Calculated properties

According to DD-r2SCAN, interstitial Co in alpha-Al2O3 (R-3c) (net spin 1 μB at charge 0 and 0 μB at charge -1) (remark: one charge is never the lowest (negative U); a lower electronic state was found; one vibration describes it poorly; such barriers missed their lab check, and real ones can be far lower) has a classical capture barrier from the configuration-coordinate curves (electron capture at charge 0) of 0.72 eV and a Marcus capture barrier (electron capture at charge 0) of 0.12 eV.

According to r2SCAN meta-GGA, the Li(Zn) defect in IGZO (InGaZnO4) (P2/m) (cation-ordered structure, total magnetic moment 1 μB for q = 0 and 0 μB for q = -1) (remark: depends on the cell's size; from an extrapolated curve; such barriers missed their lab check, and real ones can be far lower) has a classical capture barrier from the configuration-coordinate curves (electron capture at charge 0) of 1.08 eV, a Marcus capture barrier (electron capture at charge 0) of 1.63 eV, a classical capture barrier from the configuration-coordinate curves (hole capture at charge -1) of 0.03 eV and a Marcus capture barrier (hole capture at charge -1) of 0.04 eV.

At the HISS level, Fe on Si's site in beta-Si3N4 (P63/m) (net spin 4 μB at charge 0 and 5 μB at charge -1) (remark: the spin is unsure; may be a broken-symmetry spin state; from an extrapolated curve; such barriers missed their lab check, and real ones can be far lower) shows a classical capture barrier from the configuration-coordinate curves (hole capture at charge -1) of 0.04 eV.

According to HISS, C on O's site in monoclinic HfO2 (P21/c) (on the O site with 4 Hf neighbours at a mean 2.20 Å, net spin 1 μB at charge +1 and 0 μB at charge 0, in a metastable form at charge +1) (remark: one charge is never the lowest (negative U); such barriers missed their lab check, and real ones can be far lower) has a classical capture barrier from the configuration-coordinate curves (electron capture at charge +1) of 0.77 eV and a Marcus capture barrier (electron capture at charge +1) of 0.65 eV.

At the r2SCAN meta-GGA level, the Pt(Si) defect in quartz (silica) (P3_221) (total magnetic moment 1 μB for q = -1 and 0 μB for q = -2, metastable configuration at q = -2) (remark: such barriers missed their lab check, and real ones can be far lower) shows a classical capture barrier from the configuration-coordinate curves (electron capture at charge -1) of 0.17 eV and a Marcus capture barrier (electron capture at charge -1) of 0.18 eV.

At the HISS level, the Be(C) defect in 4H-silicon carbide (at a cubic (k) C lattice site, total spin moment 0 μB in the +4 charge state and 1 μB in the +3 charge state) (remark: it has rearranged away from the named sites; an unsure charge correction; from an extrapolated curve; such barriers missed their lab check, and real ones can be far lower) shows a classical capture barrier from the configuration-coordinate curves (electron capture at charge +4) of 2.31 eV.

According to HISS, the Cu(Hf) defect in HZO (HfZrO4) (Pc) (overall spin moment 1 μB when the defect charge is -2, 0 μB when it is -3) (remark: such barriers missed their lab check, and real ones can be far lower) has a classical capture barrier from the configuration-coordinate curves (electron capture at charge -2) of 0.13 eV and a Marcus capture barrier (electron capture at charge -2) of 0.11 eV.

According to HSE06 hybrid DFT, the H(i) defect in zincblende SiGe (F-43m) (atomically ordered alloy, net magnetization 0 μB/cell (q = +1), 1 μB/cell (q = 0), metastable structure at q = 0) (remark: one charge is never the lowest (negative U); from an extrapolated curve; such barriers missed their lab check, and real ones can be far lower) has a classical capture barrier from the configuration-coordinate curves (electron capture at charge +1) of 0.27 eV.

According to r2SCAN meta-GGA, H(i)–Sc(Ga) in gallium nitride (GaN) (overall spin moment 1 μB when the defect charge is 0, 0 μB when it is -1) (remark: one charge is never the lowest (negative U); the pair isn't bound at some charges; from an extrapolated curve; such barriers missed their lab check, and real ones can be far lower) has a classical capture barrier from the configuration-coordinate curves (hole capture at charge -1) of 0.12 eV.

At the DD-r2SCAN level, the Li(Ga) defect in monoclinic gallium oxide (gallium site having 4 oxygen neighbours, mean distance 1.84 Å, excess of spin-up over spin-down worth 3 μB at charge +1 and 2 μB at charge 0, charge 0 relaxed to a metastable form) (remark: the spin is unsure; the host also self-traps holes; from an extrapolated curve; such barriers missed their lab check, and real ones can be far lower) shows a classical capture barrier from the configuration-coordinate curves (hole capture at charge 0) of 0.07 eV.

At the HSE06 hybrid DFT level, interstitial Fe next to interstitial H in diamond cubic Si (Fd-3m) (net spin 2 μB at charge +1 and 3 μB at charge 0, in a metastable form at charge 0) (remark: one vibration describes it poorly; from an extrapolated curve; such barriers missed their lab check, and real ones can be far lower) shows a classical capture barrier from the configuration-coordinate curves (electron capture at charge +1) of 0.00 eV and a Marcus capture barrier (electron capture at charge +1) of 0.00 eV.

According to HSE06 hybrid DFT, O on P's site next to Zn on Ga's site in zinc-blende GaP (F-43m) (net spin 0 μB at charge 0 and 1 μB at charge -1) (remark: one charge is never the lowest (negative U); one vibration describes it poorly; such barriers missed their lab check, and real ones can be far lower) has a classical capture barrier from the configuration-coordinate curves (electron capture at charge 0) of 0.14 eV.

According to r2SCAN meta-GGA, the Ru(Zr) defect in baddeleyite (zirconia) (overall spin moment 1 μB when the defect charge is -1, 0 μB when it is -2) (remark: the host also self-traps holes; from an extrapolated curve; such barriers missed their lab check, and real ones can be far lower) has a classical capture barrier from the configuration-coordinate curves (hole capture at charge -2) of 1.85 eV.

According to r2SCAN meta-GGA, the V(O) defect in hexagonal lanthanum oxide (O site surrounded by 6 La atoms averaging 2.73 Å away, m_tot(q = 0) = 0 μB, m_tot(q = -1) = 1 μB) (remark: one charge is never the lowest (negative U); one charge would lose its carrier to a band; from an extrapolated curve; such barriers missed their lab check, and real ones can be far lower) has a classical capture barrier from the configuration-coordinate curves (electron capture at charge 0) of 0.22 eV and a Marcus capture barrier (electron capture at charge 0) of 0.23 eV.

According to HSE06 hybrid DFT, Ta on Ge's site in diamond-cubic Ge (Fd-3m) (net spin 1 μB at charge 0 and 2 μB at charge -1) (remark: such barriers missed their lab check, and real ones can be far lower) has a classical capture barrier from the configuration-coordinate curves (electron capture at charge 0) of 1.48 eV, a Marcus capture barrier (electron capture at charge 0) of 1.45 eV and a Marcus capture barrier (hole capture at charge -1) of 0.72 eV.

According to HSE06 hybrid DFT, interstitial H in zinc-blende InP (F-43m) (net spin 1 μB at charge 0 and 0 μB at charge -1, in a metastable form at charge 0) (remark: one charge is never the lowest (negative U); such barriers missed their lab check, and real ones can be far lower) has a classical capture barrier from the configuration-coordinate curves (electron capture at charge 0) of 0.11 eV, a Marcus capture barrier (electron capture at charge 0) of 0.08 eV and a Marcus capture barrier (hole capture at charge -1) of 0.00 eV.

At the HISS level, the P(O) defect in magnesium oxide (MgO) (overall spin moment 1 μB when the defect charge is +4, 0 μB when it is +3) (remark: it has rearranged away from the named sites; one charge is never the lowest (negative U); an unsure charge correction; such barriers missed their lab check, and real ones can be far lower) shows a classical capture barrier from the configuration-coordinate curves (hole capture at charge +3) of 0.06 eV and a Marcus capture barrier (hole capture at charge +3) of 0.04 eV.

At the r2SCAN meta-GGA level, Ge on C's site next to a vacancy of C in C (Fd-3m) (net spin 1 μB at charge +1 and 2 μB at charge 0) (remark: such barriers missed their lab check, and real ones can be far lower) shows a classical capture barrier from the configuration-coordinate curves (hole capture at charge 0) of 0.30 eV and a Marcus capture barrier (hole capture at charge 0) of 0.21 eV.